DFT results

## GaTiO3 in P21/c, no. 14
r2SCAN+U results
calculated band gap: 2.65 eV

## SrC2 in C2/m, no. 12
DFT-r2SCAN results
calculated band gap: 2.11 eV

## NaMgAlIrO6 in P312, no. 149
DFT-HSE06 results
calculated band gap: 1.90 eV

## BaGe2NbN5 in P-62c
DFT-r2SCAN results
calculated band gap: 0.00 eV

## HgBeSe2 in I-42d, no. 122
DFT-HSE06 results
calculated band gap: 1.89 eV

## Te2Se2O3 in P1
r2SCAN+rVV10 results
calculated band gap: 0.83 eV

## MoP2S2 in P-3m1, no. 164
DFT-HSE06 results
calculated band gap: 1.15 eV

## monoclinic MoO2
r2SCANh results
calculated band gap: 0.00 eV

## In3C2 in Pmma, no. 51
DFT-r2SCAN results
calculated band gap: 0.00 eV

## MgC in Pma2
r2SCAN+rVV10 results
calculated band gap: 0.00 eV

## CdSb2 in I41/amd, no. 141
HSE06 with spin-orbit coupling results
calculated band gap: 0.00 eV

## B2O3 in I213, no. 199
DFT-r2SCAN results
calculated band gap: 7.82 eV
lab value: B2O3 (amorphous): optical gap 7.2 eV

## CuIn2AsSe2 in I-4m2, no. 119
HSE06 with spin-orbit coupling results
calculated band gap: 0.44 eV

## Fe2VS4 in C2, no. 5
DFT-HSE06 results
calculated band gap: 0.89 eV

## CoSnGe in Pmc21, no. 26
DFT-r2SCAN results
calculated band gap: 0.00 eV

## Li2AgF6 in P21/c
DFT-HSE06 results
calculated band gap: 2.22 eV